## rhombohedral Gd6MoO12 (R-3)
r²SCAN results
computed Eg: 2.42 eV

## orthorhombic HfSn3O8 (Cmmm)
DD-r2SCANH with spin-orbit coupling results
computed Eg: 4.83 eV

## tetragonal CoRh4Ge2 (P4/mmm)
r²SCAN results
computed Eg: 0.00 eV

## alpha-mercuric chromate
r²SCAN results
computed Eg: 2.01 eV